DFT results

| crystal | system | method | remark | d(H–Ti) of the new bond in the product [angstrom] |
|---|---|---|---|---|
| amorphous TiO2 with 4.1 OH per 100 Å² of surface | reaction C6H11O* + H2 → C6H12O + H* at a full inhibitor layer of 3-hexyne (bound by hexyne + H* → C6H11*; 2.7 per nm²), 1.46 nm² of surface per supercell | r²SCAN+rVV10 | one patch of a glass that a learned potential made | 1.71 |